First-principles data

the transition state of the gas-phase protolysis MoO2(acac)2 + (CH3)3CNH2 → MoO2((CH3)3CNH)(acac) + Hacac, singlet path; Hacac: acetylacetone (enol), acac: acetylacetonate
functional: ωB97X-D3(BJ)
d(H–O) of the forming bond: 1.05 angstrom
Mayer's bond order for the nascent hydrogen-oxygen bond: 0.78

reactant complex of the gas-phase addition MoO2(acac)2 + CH3OH → MoO(CH3O)(acac)2(OH), singlet; acac: acetylacetonate
functional: ωB97X-D3(BJ)
H–O distance (bond broken in the reaction): 0.97 angstrom
Mayer bond order of the H–O bond broken in the reaction: 0.96
Mo–O distance (bond formed in the reaction): 4.07 angstrom
bond order (Mayer) of the Mo–O bond formed on going from reactants to products: 0.00
H–O distance (bond formed in the reaction): 1.96 angstrom
bond order (Mayer) of the H–O bond formed on going from reactants to products: 0.04